O interstitial near the amorphous HfO₂/monolayer MoS₂ interface, 0.4 Å into the monolayer MoS2 from interface 1, bonded to 3 Hf at charge +1, bonded to 3 Hf at charge -2 by HSE06+D3(BJ) (remark: one site in one model; one charge is only metastable; includes a wider rearrangement of the stack; the defect moves or rebonds away from this site; not converged with the cell's size; its depth differs with its charge; this method missed its lab check) -> transition level above valence band of monolayer MoS2 (0/-1) 2.97 eV, transition level below conduction band of monolayer MoS2 (0/-1) -0.85 eV, transition level above valence band of amorphous HfO2 (0/-1) 3.80 eV, transition level below conduction band of amorphous HfO2 (0/-1) 1.76 eV
sulfur vacancy with an added nitrogen atom near the interface of amorphous SiO₂ deposited on monolayer MoS₂, interface 1, 1.5 Å deep in the monolayer MoS₂ by HISS (remark: one site in one model; the same calculation in HSE06 missed its lab check) -> transition level above valence band of monolayer MoS2 (0/-1) 0.80 eV